Al<sub>3</sub>Cu<sub>3</sub>Ru<sub>4</sub> (space group #12) / PET-OMat-S (machine-learned potential) / shear modulus (Hill average) 68.81 GPa / Young's modulus (Hill average) 183.1 GPa / Poisson's ratio (Hill average) 0.330 / longitudinal speed of sound in a polycrystal 5.654 km/s / transverse speed of sound in a polycrystal 2.846 km/s / elastic Debye temperature 401.9 K
rock-salt SbSc (space group #225), (001) facet, 11.8 Å film / RPBE (remark: doubtful: it includes the strain energy of another functional's geometry) / surface energy 0.4 J/m2
LiO4I (space group I41/a) / r2SCAN+D4 (remark: doubtful) / hole mass (harmonic mean over directions) 3.443 m_e
cubic BaF<sub>2</sub> / GGA-PBEsol / mean electronic relative permittivity 2.416 / long-wavelength refractive index (mean over directions) 1.554 / birefringence (extraordinary less ordinary index) 0.000 [measured: electronic permittivity = 2.16, refractive index = 1.45 (infrared window)]
ScInN2 (space group P4/mmm), neutral O interstitial, 32-atom cell, from the pure elements / r²SCAN / formation energy 0.7 eV
NaP2BiSe6 (space group P21) / r2SCAN+rVV10 (remark: doubtful: it includes the strain energy of another functional's geometry) / formation energy -0.4 eV/atom
NbWTa2S6Se2 (space group Pm) / r²SCAN (remark: doubtful: it includes the strain energy of another functional's geometry) / energy of mixing from WTaS3Se and NbTaS3Se in the Pm structure 5.355 meV/atom
NbO (space group Pm-3m), neutral Nb vacancy, 24-atom cell / GGA-PBEsol / mean outward shift of the defect site's first shell of neighbours 0.025 Å / largest shift of a host atom 0.067 Å